Calculated properties

Ba$_{3}$O$_{7}$Sn$_{2}$ [Cmmm] (+2% (001) biaxial strain, out-of-plane dimension fixed) was studied in r2SCAN+D3(BJ), where its calculated minimum direct energy gap equals 2.493 eV.

Cs$_{2}$F$_{5}$OV [I4mm] was studied in vdW-DF-cx, where its calculated minimum direct energy gap equals 2.915 eV.

Within DD-RSH-CAM, BrF$_{2}$Rb [R$\bar{3}$m] (cell parameters taken from KBrF$_{2}$) (remark: doubtful: a control may not isolate what it is meant to, or may not be quite as described) is found to have a calculated minimum direct energy gap of 7.704 eV.

ClLiO$_{2}$ [Cmcm] (external pressure of 3 GPa) was studied in GW (G0W0 from HSE06), where its calculated minimum direct energy gap equals 7.495 eV.

Within HSE06, NaAlGeO4 [I-4] is found to have a calculated minimum direct energy gap of 6.156 eV.

ordered Mg$_{0.4}$Zn$_{0.6}$S$_{0.8}$Te$_{0.2}$ [R3m] was studied in r2SCAN, where its calculated minimum direct energy gap equals 0.717 eV.

AgS$_{4}$TiY [Imma] (cell parameters taken from YAgHfS$_{4}$) was studied in HSE06, where its calculated minimum direct energy gap equals 1.025 eV.

Cd$_{2}$SiO$_{4}$ (cadmium orthosilicate) [I$\bar{4}$2d] was studied in HSE06, where its calculated minimum direct energy gap equals 3.203 eV.

Within GW (G0W0 from PBEsol), Cd2HgMgSe4 [Pmm2] is found to have a calculated minimum direct energy gap of 1.140 eV.

Cs$_{4}$P$_{2}$Zn [R$\bar{3}$m] ((0001) plane strained biaxially by -1.6%) was studied in HISS+SOC, where its calculated minimum direct energy gap equals 2.097 eV.

ordered Ga$_{0.75}$Al$_{0.25}$Sb [P$\bar{4}$3m] was studied in r2SCANh, where its calculated minimum direct energy gap equals 1.078 eV.

ordered Cd$_{0.125}$Hg$_{0.375}$Zn$_{0.5}$S [P3m1] was studied in GW (G0W0 from r2SCAN), where its calculated minimum direct energy gap equals 1.117 eV.